DFT results

MnFe$_7$ intermetallic [Im-3m, no. 229]
functional: DFT-r2SCAN
site moments (Mn): 3.40 μB

potassium sodium plutonium selenide KNaPuSe$_3$ [P2$_1$/m, no. 11]
functional: r2SCAN+rVV10
site moments (Pu): 4.19 μB

Tutton salt (NH$_4$)$_2$Ni(SO$_4$)$_2$·6H$_2$O
functional: r2SCAN+U+rVV10
site moments (Ni): 1.73 μB

Ca$_6$La$_2$Mn$_7$CrO$_{24}$ [P-1, no. 2]
functional: r2SCAN+U
site moments (Cr): -2.34 μB

sodium lanthanum cerium sulfide Na$_3$LaCe$_2$S$_6$ [C2/m, no. 12]
functional: r2SCAN+rVV10
site moments (Ce): 0.99 μB

manganese iron carbide Mn$_4$FeC$_2$ [C2, no. 5]
functional: DFT-r2SCAN
site moments (Fe): 2.41 μB

vanadium germanide VGe$_2$ [Fddd, no. 70]
functional: DFT-r2SCAN
site moments (V): 0.15 μB

lithium silver neptunium selenide LiAg$_2$NpSe$_4$ [P2/m, no. 10]
functional: DFT-r2SCAN
site moments (Np): 2.93 μB

strontium technetium fluoride SrTcF$_6$ [R-3m, no. 166]
functional: DFT-r2SCAN
site moments (Tc): 1.72 μB
site moments (F): 0.07 μB

TiNi$_9$Ga$_2$ intermetallic [P4/mmm, no. 123]
functional: DFT-r2SCAN
site moments (Ti): -0.10 μB

CrIrGa$_2$ intermetallic [Fm-3m, no. 225]
functional: DFT-r2SCAN
site moments (Cr): 3.23 μB
site moments (Ga): -0.05 μB

MnZn$_2$Ga intermetallic [P4/mmm, no. 123]
functional: DFT-r2SCAN
site moments (Mn): 3.42 μB
site moments (Zn): -0.07 μB
site moments (Ga): -0.11 μB